PET-OMat-S (machine-learned potential) gives cubic AlCoIrSc (space group F-43m) (remark: without LO-TO splitting) a highest-frequency Γ mode without LO–TO splitting of 308 1/cm. PET-OMat-S (machine-learned potential) predicts that trigonal ordered Ga0.75Al0.25As0.5Sb0.5 (space group P3m1) has a Hill shear modulus of 31.69 GPa, a VRH Young's modulus of 78.99 GPa, an elastic tensor component C11 of 97.34 GPa, an elastic tensor component C12 of 34.58 GPa, an elastic tensor component C13 of 22.87 GPa and an elastic tensor component C33 of 112.1 GPa.